Calculated properties

Crystal	System	Method	Remark	Stable charge across the gap of 4H-SiC [e]
interstitial O near the SiO₂/4H-SiC interfaces on both polar faces (model 3)	0.1 Å into the 4H-SiC from interface 1, the Si face, (0001), of 4H-SiC against SiO2, bonded to 1 C + 1 Si at charge 0	HISS	one site in one model; shallow levels aren't counted	0.00